Formula & Symmetry & Method & Theoretical band gap E$_{g}$ [eV] \\
\hline
AgGaSeTe & I2$_{1}$2$_{1}$2$_{1}$, orthorhombic & HSE06 & 1.29 \\